DFT results

DFT-PBE run on Al3Pb in Pm-3m finished: calculated bandgap = 0.00 eV